Vanadium diffusion by exchange with a vacancy in Al3Nb (I4/mmm, #139) (on Al's site, paired with a vacancy of Al) was studied in r2SCAN, where its Q_B(V, TS) from Bader charge analysis equals 0.46 e, its transition-state vanadium magnetic moment equals 1.21 Bohr magnetons, its relaxation volume ΔV_rel at the transition state equals -0.9 Å3, its d_min(V-Al) at the TS equals 2.69 angstrom and its d_min(V-Nb) at the TS equals 2.76 angstrom.
Brittle cleavage along a (111) sheet of V solutes occupying Ir lattice sites in Ir (Fm-3m, #225) (3.91 V per nm² or 1 per 4 primitive cells of the plane, neutral cell, cut between atomic planes 2.22 Å apart, with V on the relaxed surface after cleaving) was studied in r2SCAN, where its net Bader charge of vanadium equals 1.32 e, its shortest V-Ir interatomic distance equals 2.614 angstrom, its z(V) − z(topmost host atom) equals -0.04 angstrom and its local magnetic moment on V equals 0.81 Bohr magnetons.
Within r²SCAN+rVV10, one V atom on free-standing monolayer 1H-MoSe2 with a vacancy of one Mo and three of its Se neighbours (cut from the upper face) (where it lands from below) is found to have a V Bader charge of 1.08 e, a site-projected moment of V (Hirshfeld scheme) of 1.03 Bohr magnetons, a total spin magnetic moment of 1 Bohr magnetons, a nearest-neighbour V–Se distance of 2.43 angstrom and a nearest-neighbour V–Mo distance of 2.65 angstrom.
V migration by the vacancy mechanism in Mo3Si (Pm-3n) (on Mo's site, paired with a vacancy of Mo) was studied in r2SCAN, where its Q_B(V, TS) from Bader charge analysis equals 0.70 e, its transition-state vanadium magnetic moment equals 0.14 Bohr magnetons, its relaxation volume ΔV_rel at the transition state equals -4.4 Å3, its d_min(V-Si) at the TS equals 2.40 angstrom and its d_min(V-Mo) at the TS equals 2.41 angstrom.
Within r²SCAN+rVV10, 1T-PtS2 monolayer, free-standing, with one top-side S point vacancy and one V atom (where it lands from above) is found to have a V Bader charge of 1.27 e, a site-projected moment of V (Hirshfeld scheme) of 1.38 Bohr magnetons, a total spin magnetic moment of 1 Bohr magnetons and a nearest-neighbour V–Pt distance of 2.37 angstrom.